Compound & Case & Method & Remark & Result \\
\hline
the reaction chd* → cyclo[CH2CHCHCHCHCH]* + H* on Mo(110) precovered with 1.7 C6H6 per nm² & 1.75 nm² cell, chd: 1,3-cyclohexadiene & harmonic transition-state theory on optB88-vdW//rev-vdW-DF2 & the same calculation in rev-vdW-DF2 missed its lab check on clean surfaces' barriers; may be too fast, as any rise to the separated fragments isn't counted & log10 of the forward rate constant in s⁻¹ (200 °C) 11.7; log10 of the forward rate constant in s⁻¹ (300 °C) 12.0; log10 of the forward rate constant in s⁻¹ (400 °C) 12.2 \\
amorphous InGaO_x (In/Ga = 2/1) & In atom (bonded to 6 O at 2.14 to 2.43 Å), quenched structure 3, no defects & LAK on r²SCAN geometries & such values missed their lab check, which had only other elements; a learned potential made the glass & quadrupole coupling C_Q of ¹¹⁵In 162 MHz \\
Pca2₁ HfO$_2$ with La on 6.25% and V on 6.25% of the cation sites & stress-free, one Hf$_{28}$La$_2$V$_2$O$_{64}$ SQS, monodomain, 1 = long axis, 3 = polarization direction with fluorite as the nonpolar reference & DFT (LDA) & not checked against measurements; uncertain, as one strain is very soft & piezoelectric constant d31 -3.5 pm/V; piezoelectric constant d32 -1.2 pm/V; piezoelectric constant d15 4.3 pm/V; piezoelectric constant d24 13.6 pm/V \\
In-Ga-Zn oxide (amorphous, 5:1:6 metal atomic ratio) & O atom (bonded to 1 In and 3 Zn; 3.78 Å from the defect) at an O vacancy holding one H (charge +1; as H on metal; the missing O was bonded to 4 Zn; nearest metals Zn at 1.9 Å, Zn at 1.9 Å, Zn at 1.9 Å, Zn at 2.2 Å and Ga at 3.4 Å) & DFT (r2SCAN) & such values missed their lab check; a learned potential made the glass & quadrupole coupling C_Q of ¹⁷O -2.84 MHz; field-gradient asymmetry η 0.68 \\